Calculated properties

[RPBE] cubic intermetallic RuNi (No. 221) (remark: doubtful: it includes the strain energy of another functional's geometry): energy difference ΔE with respect to the P3m1 phase = 133.0 meV atom⁻¹
[RPBE] 3C-SiC (F-43m): energy difference ΔE with respect to the P3m1 phase = -0.66 meV atom⁻¹
[PET-OMat-S (machine-learned potential)] HgMgSe2 (R3m): energy difference ΔE with respect to the P3m1 phase = 4.70 meV atom⁻¹
[RPBE+D3+SOC] tetragonal ordered CdSe0.5Te0.5 (No. 115): energy difference ΔE with respect to the P3m1 phase = -3.43 meV atom⁻¹
[PBEsol+D3(BJ)] zinc-blende germanium carbide (No. 216): energy difference ΔE with respect to the P3m1 phase = 0.34 meV atom⁻¹
[Stillinger-Weber (force field)] Zn2SSe (R3m): energy difference ΔE with respect to the P3m1 phase = 1.48 meV atom⁻¹
[PBEsol] CuAu-I ordered InGaAs2 (P-4m2): energy difference ΔE with respect to the P3m1 phase = -19.38 meV atom⁻¹
[PBE] hexagonal ordered Si0.5Sn0.5 (No. 194) (remark: doubtful: it includes the strain energy of another functional's geometry): energy difference ΔE with respect to the P3m1 phase = 227.0 meV atom⁻¹